Simulation summary

With r2SCAN+rVV10, we obtain for the (10-14) face of TlErS2 (space group R-3m, No. 166) (top layer S, then TlEr, from the bulk band edges) (remark: 4f levels left out) an electron affinity of 2.78 eV. With r2SCAN meta-GGA, we obtain for the (010) face of BeSnAsP (space group Cc, No. 9) (top layer P, then Be, from the bulk band edges) an electron affinity of 4.21 eV. With r2SCAN meta-GGA, we obtain for the (112) face of CaPdF4 (space group I4/mcm, No. 140) (top layer F, then 2 F, from the bulk band edges) an electron affinity of 5.72 eV. Calculations on the (11-1) surface of Ba3Al2S6 (space group C2/c) (ending in BaS over S, from the bulk band edges) with r2SCAN+rVV10 yield an electron affinity of 1.78 eV.